{"formula": "tetragonal La2RuP2 (lanthanum ruthenium phosphide)", "sg": "P4/nmm", "xc": "DFT-r2SCAN", "theoretical density [g/cm3]": 6.14, "formation energy ΔEcp relative to the most competing phases [meV per atom]": 73, "E_coh per atom [eV per atom]": 5.57, "D(EF) [per eV per atom]": 0.44}
{"formula": "tetragonal WMoO6 (tungsten molybdenum oxide)", "sg": "P4mm", "xc": "DFT-r2SCAN", "theoretical density [g/cm3]": 5.55, "formation energy ΔEcp relative to the most competing phases [meV per atom]": 22, "E_coh per atom [eV per atom]": 6.00}
{"formula": "tetragonal strontium manganate(VI) (SrMnO4)", "sg": "I41/amd", "xc": "DFT-r2SCAN", "theoretical density [g/cm3]": 3.74, "formation energy ΔEcp relative to the most competing phases [meV per atom]": 39, "E_coh per atom [eV per atom]": 4.89, "D(EF) [per eV per atom]": 0.57}
{"formula": "orthorhombic TaReB (tantalum rhenium boride)", "sg": "Pmma", "xc": "DFT-PBE", "theoretical density [g/cm3]": 16.56, "formation energy ΔEcp relative to the most competing phases [meV per atom]": 13, "E_coh per atom [eV per atom]": 7.98, "D(EF) [per eV per atom]": 0.39}
{"formula": "hexagonal Y-Ru-Ga compound YRu3Ga2", "sg": "P6/mmm", "xc": "DFT-r2SCAN", "theoretical density [g/cm3]": 8.67, "formation energy ΔEcp relative to the most competing phases [meV per atom]": 62, "E_coh per atom [eV per atom]": 5.15, "D(EF) [per eV per atom]": 0.66}
{"formula": "tetragonal Hf4GaP (hafnium gallium phosphide)", "sg": "P4/mcc", "xc": "DFT-r2SCAN", "theoretical density [g/cm3]": 12.16, "formation energy ΔEcp relative to the most competing phases [meV per atom]": 30, "E_coh per atom [eV per atom]": 6.07, "D(EF) [per eV per atom]": 0.36}
{"formula": "monoclinic La2(CN2)3", "sg": "C2/m", "xc": "DFT-r2SCAN", "theoretical density [g/cm3]": 4.00, "formation energy ΔEcp relative to the most competing phases [meV per atom]": -335, "E_coh per atom [eV per atom]": 6.33}
{"formula": "Sc2RhSi2", "sg": "C2/c", "xc": "DFT-r2SCAN", "theoretical density [g/cm3]": 4.94, "formation energy ΔEcp relative to the most competing phases [meV per atom]": 73, "E_coh per atom [eV per atom]": 5.55, "D(EF) [per eV per atom]": 0.74}